We ran DFT (PBE) on CoCrF6 [R-3] and found that its largest atomic moment is 2.79 μB, its magnetisation is 0.12 T, its size of the spin polarisation at Fermi level is 100 % and its lead of parallel spins over the best other order is -143 meV per magnetic atom. When Tl3MnO4 [P6_3] is calculated with r2SCAN+U, the largest atomic moment is 1.56 μB, the magnetisation is 0.14 T and the lead of parallel spins over the best other order is 1 meV per magnetic atom. When PbEuSe2 [R-3m] is calculated with r2SCAN+rVV10 (remark: the magnetic order is undecided), the largest atomic moment is 6.85 μB, the magnetisation is 0.70 T and the lead of parallel spins over the best other order is 1 meV per magnetic atom. When Tm6InPb [Fm-3m] is calculated with r2SCAN meta-GGA (remark: 4f moments left out), the largest atomic moment is 0.40 μB, the magnetisation is 0.20 T, the size of the spin polarisation at Fermi level is 40 % and the lead of parallel spins over the best other order is 18 meV per magnetic atom.